Simulation summary

surface obtained by adding 2.8 F atoms per nm² to the bare (100) face of TiN, recoil ejection of TiF from the surface, COM kick to TiF along the outward normal, E_recoil = 8.526 eV, 5 Ti-N bonds to slab, group's Ti at depth 1.82 Å from topmost atom, A_cell = 0.71 nm², T = 0 K, one run by r2SCAN molecular dynamics -> kinetic energy of the TiF along the normal (at 10.35 fs) 7.77 eV, kinetic energy of the TiF along the normal (at 22.29 fs) 5.83 eV, kinetic energy of the TiF along the normal (at 35.94 fs) 3.57 eV, kinetic energy of the TiF along the normal (at 55.16 fs) 1.88 eV, kinetic energy of the TiF along the normal (at 77.61 fs) 1.13 eV, kinetic energy of the TiF along the normal (at 111.3 fs) 0.60 eV
Pca2₁ HfO₂ with an uncompensated oxygen-vacancy concentration of 1.56% of the O sublattice, in-plane lattice fixed to that of the (001)-oriented polar phase under 0% biaxial strain, own lowest-energy orientation, Hf₃₂O₆₃ supercell by r2SCAN+rVV10 -> volume per cation site 33.02 Å³, mean in-plane stress (positive if tensile) 0.0 GPa
monoclinic HfO₂ (space group #14), Sn replacing Hf neighboring W replacing Hf, charge +2, atom: O with 1 W at 2.04 Å, 1 Sn at 2.09 Å and 1 Hf at 2.14 Å, 2.0 Å from the defect by HSE06 ΔSCF on r2SCAN geometries (remark: such values missed their lab check) -> core-level O 1s binding-energy shift (relative to the same site in the perfect crystal) 1.00 eV, core-level O 1s binding-energy shift (relative to the mean over O's sites in the perfect crystal) 0.74 eV
Zn₀.₆₇Mg₀.₃₃O (wurtzite), Sc content 4.17% of cation sites, compensating cation vacancies 2.08% of cation sites, cell relaxed to zero stress, single Zn₂₉Mg₁₆Sc₂O₄₈ SQS, all units switched together via the layered hexagonal phase by HSE06 on r2SCAN+rVV10 geometries -> calculated band gap (at the transition state) 3.39 eV
hydrogenated amorphous SiCN with 21 atomic percent hydrogen (simulated as Si₄₆N₃₂C₂₆H₂₈), reaction Si-H + H2 → Si-H + H2 of one molecule with one Si-H bond, at one 1.49 Å Si–H bond selected for a low transition-state energy, attacked Si coordinated by 1 H, 1 N and 2 C, leaving H by 1 Si by r2SCAN+rVV10 (remark: not checked against measurements; the glass is a bond-switching model; this glass's gap and easiest reactions may be those of defects) -> energy of the molecule beside the bond before it reacts (relative to the free gas and the empty glass) -0.14 eV
Cl/CoSi₂(111) (Si-Co-Si trilayer termination) at 16.4 Cl nm⁻², from the clean surface, removal of one surface atom as CoCl3(g), 1.10 nm² supercell by rev-vdW-DF2//r2SCAN+rVV10 (remark: not checked against measurements; a rebuilt layer, which a real surface needn't reach; an upper bound; r2SCAN+rVV10's magnetism here may be an artefact) -> removal energy (at the easiest site found, with any ligands taken from the surface) 3.06 eV
cubic diamond (C), Be substitutional, charge 0, spin 1, about Cs symmetry, nucleus: C with 4 C at 1.53 to 1.55 Å, 2.41 Å from the atom with the most spin, mean of 6 alike by HSE06 -> isotropic ¹³C hyperfine coupling a 9.51 MHz, axial ¹³C hyperfine coupling b (A∥ = a + 2b) 2.77 MHz, net spin on the atom (in its Voronoi cell) 0.039 electrons, net s spin on the atom (in its PAW sphere) 0.003 electrons, net p spin on the atom (in its PAW sphere) 0.028 electrons
[Sn(C₂O₄)₂]²⁻(aq), distorted seesaw, singlet, ligand bound by 4 carboxyl O; ligand, in any protonation state: oxalate by B3LYP-D4/C-PCM with no outer waters -> shortest bond length from Sn to the ligand's carboxyl O 2.219 Å, longest bond length from Sn to the ligand's carboxyl O 2.339 Å